Computed values

r²SCAN predicts that ZrC (zirconium monocarbide) in Fm-3m, cubic (under [110] uniaxial tensile stress) has a stored elastic energy at 1% elongation of 1.6 meV atom⁻¹, a stored elastic energy at 2.5% elongation of 10.0 meV atom⁻¹, a stored elastic energy at 5% elongation of 38.4 meV atom⁻¹, a stored elastic energy at 7.5% elongation of 82.7 meV atom⁻¹, a stored elastic energy at 10% elongation of 140.6 meV atom⁻¹ and a stored elastic energy at 12.5% elongation of 210.0 meV atom⁻¹.